* trigonal tellurium trioxide (space group P-31c, No. 163): r²SCAN+rVV10 bulk modulus K 148 GPa
* orthorhombic PbGe<sub>7</sub>O<sub>16</sub> (space group Cmmm, No. 65): r2SCAN meta-GGA bulk modulus K 230 GPa
* HfZr4Ta2Nb3Al30 (space group I4mm): r2SCAN meta-GGA bulk modulus K 123 GPa
* tetragonal Zr<sub>2</sub>TaNb<sub>2</sub>Al<sub>15</sub> (space group I4/mmm, No. 139): r2SCAN meta-GGA bulk modulus K 125 GPa
* orthorhombic Ti<sub>9</sub>Re<sub>7</sub>Ni<sub>2</sub> (space group Cmmm, No. 65): r2SCAN meta-GGA bulk modulus K 222 GPa
* Sr3Sc2O6 (space group I4/mmm): r2SCAN meta-GGA bulk modulus K 113 GPa
* hexagonal HfNb<sub>2</sub>S<sub>3</sub> (space group P-62m, No. 189): r2SCAN meta-GGA bulk modulus K 177 GPa
* tetragonal Pd<sub>8</sub>Ge (space group I4/mmm, No. 139): r2SCAN meta-GGA bulk modulus K 183 GPa